First-principles data

## Sn4AsSeS2 [P2/m], neutral S vacancy (site 1 of 2), 32-atom cell, from the pure elements
HSE06 results
remark: doubtful: it includes the strain energy of another functional's geometry
ΔEf: 1.03 eV

## Ba2GaSi3 [Fmmm], neutral Ga vacancy, 24-atom cell, from the pure elements
OFR2 results
remark: doubtful: it includes the strain energy of another functional's geometry
ΔEf: 0.80 eV

## monoclinic K₂YScTe₄ [P2/m, No. 10], neutral missing potassium atom (site 2 of 2), 32-atom cell, from the pure elements
PBEsol results
remark: doubtful
ΔEf: 2.32 eV

## trigonal Sc₂In₃Ga₃N₈ [P3m1, No. 156], neutral missing indium atom (site 1 of 3), 48-atom cell, from the pure elements
PET-OMat-S (machine-learned potential) results
ΔEf: 5.89 eV

## trigonal Ga₂AlPAs₂ [P3m1, No. 156], neutral missing gallium atom (site 1 of 4), 48-atom cell, from the pure elements
LDA results
remark: doubtful: it includes the strain energy of another functional's geometry
ΔEf: 3.56 eV

## monoclinic Ca₂Pt₂GaSn₃ [Cm, No. 8], neutral antisite calcium on the platinum sublattice (next to 3 Ca, 2 Ga and 4 Sn), 32-atom cell, from the pure elements
r2SCAN+SOC results
remark: doubtful: it includes the strain energy of another functional's geometry
ΔEf: 2.96 eV

## hexagonal HfNi₆Si₄ [P6̄m2, No. 187], neutral missing nickel atom (12-fold site), 33-atom cell, from the pure elements
rMS-RPBEl results
remark: doubtful: it includes the strain energy of another functional's geometry
ΔEf: 1.56 eV

## LaRuIn5 [P4/mmm], neutral Ru interstitial, 28-atom cell, from the pure elements
r2SCAN results
ΔEf: 1.12 eV

## monoclinic NbWCrN₃ [Cm, No. 8], neutral missing chromium atom, 24-atom cell, from the pure elements
HSE06 results
remark: doubtful: it includes the strain energy of another functional's geometry
ΔEf: 1.25 eV

## MgCdZn8Te10 [P1], neutral Zn vacancy (site 2 of 8), 40-atom cell, from the pure elements
r2SCAN+D4 results
remark: doubtful: it includes the strain energy of another functional's geometry
ΔEf: 2.72 eV

## Ba2MgAg3Zn4 [P-4m2], neutral Ag vacancy (4-fold site), 30-atom cell, from the pure elements
PBEsol results
ΔEf: 1.03 eV

## trigonal Cs₂IrPdO₆ [P3̄m1, No. 164], neutral native cesium interstitial, 30-atom cell, from the pure elements
r2SCAN+D3(BJ) results
remark: not the ground state; doubtful: it includes the strain energy of another functional's geometry
ΔEf: -0.20 eV

## orthorhombic W₃MoSe₆Te₂ [Imm2, No. 44], neutral antisite molybdenum on the tellurium sublattice, 24-atom cell, from the pure elements
TM results
remark: doubtful: it includes the strain energy of another functional's geometry
ΔEf: 4.52 eV

## rhombohedral SrHfO₃ [R3̄c, No. 167], neutral missing hafnium atom, 30-atom cell, from the pure elements
r2SCAN results
remark: doubtful: the cell's symmetry or starting geometry may have kept it from a lower structure
ΔEf: 18.17 eV

## hexagonal Nb₄InGaB₂ [P6̄m2, No. 187], neutral antisite gallium on the indium sublattice, 32-atom cell, from the pure elements
r2SCAN+D3(BJ)-ATM results
ΔEf: -0.06 eV

## orthorhombic Sr₂HgP₂ [Cmc2₁, No. 36], neutral missing strontium atom (9-fold site), 30-atom cell, from the pure elements
HSE06 results
remark: doubtful: it includes the strain energy of another functional's geometry
ΔEf: 5.00 eV

## monoclinic KTcCl₃ [Cc, No. 9], neutral missing potassium atom (site 1 of 2), 40-atom cell, from the pure elements
r2SCAN results
ΔEf: 3.39 eV

## trigonal Pd₂AuSe₃ [P3̄m1, No. 164], neutral native palladium interstitial, 36-atom cell, from the pure elements
PET-OMAD-S (machine-learned potential) results
ΔEf: -0.19 eV

## rhombohedral In₄Al₃P₇ [R3m, No. 160], neutral antisite phosphorus on the aluminum sublattice (site 2 of 3), 42-atom cell, from the pure elements
SOGGA results
remark: doubtful: it includes the strain energy of another functional's geometry
ΔEf: 2.59 eV

## tetragonal Ba₂In₇Al [P4̄m2, No. 115], neutral antisite indium on the aluminum sublattice, 40-atom cell, from the pure elements
HSE06 results
remark: doubtful: it includes the strain energy of another functional's geometry
ΔEf: -0.38 eV

## monoclinic VW₃Cr₂B₄ [C2, No. 5], neutral missing tungsten atom (site 1 of 2), 30-atom cell, from the pure elements
SevenNet-0 (machine-learned potential) results
ΔEf: 2.22 eV

## triclinic Bi₂Se₃ [P1̄, No. 2], neutral missing selenium atom (4-fold site), 30-atom cell, Bi-rich
vdW-DF3-opt2 results
remark: doubtful: it includes the strain energy of another functional's geometry
ΔEf: 1.15 eV

## monoclinic In₂Ga₃PAs₄ [Cm, No. 8], neutral missing indium atom, 30-atom cell, from the pure elements
SevenNet-0+D3(BJ) (machine-learned potential) results
ΔEf: 1.96 eV

## tetragonal CoPd₂Ni₂ [I4/mmm, No. 139], neutral missing palladium atom, 25-atom cell, from the pure elements
PBEsol results
ΔEf: 1.77 eV